Li₅AgCu₄ intermetallic [Cmmm, #65], -2.25% [100] uniaxial strain, lateral dimensions fixed / MACE-MPA-0 (machine-learned potential) (remark: without LO-TO splitting) / highest zone-center phonon frequency 416 cm⁻¹
ordered Mg₀.₂Hg₀.₄Zn₀.₄Se [I-4m2, #119] / LDA / volume 25.0 Å³ per atom
Ge₃C [R3m, #160] / LDA / formation energy 0.57 eV per atom
BaPdInSn2 [I4mm] / PBEsol (remark: without LO-TO splitting) / highest zone-center phonon frequency 179 cm⁻¹
ordered AuInTe₁.₅Se₀.₅ [P1, #1] / LDA (remark: doubtful: it includes the strain energy of another functional's geometry) / energy of mixing from AuInTe2 and AuInSe2 in the P1 structure 6.182 meV/atom
ZnGe2 [Fm-3m] / r²SCAN / density 6.092 g/cm³ / mean distance to the nearest neighbour 2.652 Å / lattice constant a 6.124 Å / mean distance from the Ge site to its 4 nearest neighbours 2.652 Å
CuAg intermetallic [P6/mmm, #191], constrained to the CuIn lattice / SOGGA / lowest optical phonon at the zone centre (negative if imaginary) -44.66 cm⁻¹
NaCuS [P63/mmc] / PET-OMat-S (machine-learned potential) / elastic constant C44 14.64 GPa / Poisson's ratio (Hill average) 0.282 / longitudinal speed of sound in a polycrystal 4.679 km/s / transverse speed of sound in a polycrystal 2.577 km/s / elastic Debye temperature 324.8 K
RbMg4P2As [P4/mmm] / LDA / formation energy -0.59 eV per atom
ordered Ga₀.₅Al₀.₅P₀.₇₅As₀.₂₅ [P3m1, #156], constrained to the Ga₂Al₂P₃Sb lattice / r²SCAN / mean distance to the nearest neighbour 2.432 Å / mean distance from the As site to its 4 nearest neighbours 2.480 Å
tantalum molybdenum arsenide TaMoAs₂ [Imm2, #44], under biaxial strain of -1% in the (100) plane / PBEsol / electron-phonon coupling constant λ 0.312 / electrons' mean free path at 300 K 7.877 nm
BaCuSn intermetallic [P4/nmm, #129] / PBEsol / bulk modulus 35 GPa
Ba₆Bi₂SbBr₃ [C2/m, #12] / PBEsol / formation energy -1.54 eV per atom
Sc4P3Se [Pm-3m] / SevenNet-l3i5 (machine-learned potential) / lowest optical phonon at the zone centre (negative if imaginary) 111.1 cm⁻¹
HfVSe2Te2 [P2/m], on the lattice of HfZrSe2Te2 / PBEsol+DMFT / largest lasting moment of a d shell in the paramagnet 1.543 μB / largest instantaneous moment of a d shell 2.258 μB / mass enhancement of the quasiparticles 2.781
ordered Sn₀.₅Ge₀.₂₅Si₀.₂₅ [Pmm2, #25] / SevenNet-0 (machine-learned potential) (remark: doubtful: it relaxed to a cell whose proportions differ from the given one's by over 8%) / bulk modulus 48 GPa